DFT results

DFT-HSE06 gives an O vacancy adjacent to In substituting for Hf in monoclinic HfO2 (P2_1/c) (charge -2, spin 1/2, on the O site with 3 Hf at a mean 2.08 Å, about C1 symmetry, nucleus: In with 3 O at 2.17 to 2.36 Å, part of the defect, 3.06 Å from the atom with the most spin) (remark: the sign means little, as η is near 1) a NQCC of ¹¹⁵In of 231 MHz and an EFG asymmetry parameter η of 0.99. DD-PBE0 on HSE06 geometries predicts that Cr substituting for In in bixbyite In2O3 (charge 0, spin 3/2, on the In site with 6 O at a mean 2.18 Å, about S6 symmetry, nucleus: In with 6 O at 2.13 to 2.23 Å, 3.31 Å from the atom with the most spin, mean of 6 alike) has a NQCC of ¹¹⁵In of 123 MHz and a ∫(ρ↑ − ρ↓) dV over the atom's Voronoi cell of 0.005 electrons. r2SCAN on HSE06 geometries predicts that N at an interstitial site in GaInO4Zn (P2/m) (Ga and Zn ordered in rows, charge +2, spin 1/2, about Cs symmetry, nucleus: In with 6 O at 2.09 to 2.43 Å and 1 N at 2.20 Å, 2.2 Å from the atom with the most spin) has a NQCC of ¹¹⁵In of -146 MHz and a ∫(ρ↑ − ρ↓) dV over the atom's Voronoi cell of -0.004 electrons.